r2SCAN+rVV10 gives the reaction O-H* + Ru(EtCp)2 → O-Ru(EtCp)* + EtCpH (Ru(EtCp)2 = bis(ethylcyclopentadienyl)ruthenium) at a full inhibitor layer of butyl(dimethylamino)dimethylsilane (bound by SiMe2(nBu)(NMe2) + H* → SiC6H15* + C2H7N; 2.1 per nm²), less one molecule per cell, on a-SiO2 with a surface OH coverage of 4.1 per nm² (1.45 nm² cell) (remark: not checked against measurements; an unconfirmed saddle; one patch of a glass that a learned potential made; the slab has a lower form) an apparent barrier (transition state vs. separated reactants) of 0.95 eV and a barrier height measured from the adsorbed state of 2.07 eV.